formula, space group, system, functional, remark, work function [eV], expt.
CuSnO2, P4mm, "sheet, 1 layer", revPBE+D3(BJ), doubtful, 4.66, -
B2 CoAl, Pm-3m, "(110) face, d_slab = 10.0 Å", DFT (PBEsol), -, 4.95, -
PtNiGe2, -, "(010)-cut slab, ca. 11 Å thick, in the ordered crystal's own setting, outermost Ge sites occupied by Si", DFT (PBEsol), -, 4.77, -
C4Si, R-3m, "(10-11) face, d_slab = 7.1 Å", hybrid DFT (HSE06), -, 5.51, -
Li3Ga2, R-3m, "(0001) face, d_slab = 18.4 Å", DFT (PBE), -, 4.25, -
Fe, Fm-3m, "(001) surface, 6.8 Å film", DFT (PBE), -, 4.83, "Fe (Im-3m): work function 4.4 eV ((001) face, approximate value)"
Ni2GaAs, Pmn21, "(100) face, d_slab = 6.9 Å", DFT (PBE), -, 4.65, -
SrFe2As2, -, "(101)-cut slab, about 8 Å thick, with bismuth in place of the outermost arsenic", DFT (PBE), -, 4.20, -
CrMnSe2, P-3m1, "(10-10) surface, 9.9 Å film", DFT (PBE), not the ground state, 4.64, -
Rh, -, "(110)-cut slab, about 8 Å thick, with copper in place of the outermost rhodium", DFT (PBE), -, 4.81, -
ordered Hf0.5Ti0.5Si2, C2/m, "(001) face, d_slab = 12.8 Å", DFT (r2SCAN), -, 4.77, -
TiCoNi2Al2, Amm2, "(010) face, d_slab = 6.1 Å", DFT (r2SCAN), doubtful: the cell's symmetry or starting geometry may have kept it from a lower structure, 4.57, -
HfTa2C3, Immm, "(010) face, d_slab = 6.7 Å", DFT (r2SCAN), -, 3.29, -
HfSe2, -, "Br substituting for Se in a sheet, 7.14% Br", DFT (PBE), doubtful, 4.92, -
NbSiAs, P4/nmm, "(100) face, d_slab = 13.9 Å", DFT (PBEsol), -, 4.47, -
ZrPtGe2, Pmn21, "(100) face, d_slab = 8.2 Å", DFT (r2SCAN), -, 4.16, -
TiMoSi4, F222, "(110) face, d_slab = 6.1 Å", DFT (PBE), -, 4.25, -
fluorite-type Al2Cu, -, "(110) face, d_slab = 8.1 Å", DFT (PBEsol), -, 4.67, -
WGeSi, I4mm, "(100) face, d_slab = 8.2 Å", WC, -, 4.70, -
CoNiGeSi, P21/m, "(001) face, d_slab = 11.7 Å", DFT (PBE), -, 4.46, -
CSi7, Cm, "(010) surface, 5.4 Å film", DFT (r2SCAN), -, 5.07, -
HfPdBi, I4mm, "(110) surface, 14.3 Å film", r2SCAN+SOC, -, 3.92, -
WMoN, I-4m2, "(100) surface, 8.5 Å film", DFT (PBEsol), -, 4.14, -
Hf2VRh, P4/mmm, "(110) face, d_slab = 6.8 Å", DFT (PBE), -, 4.44, -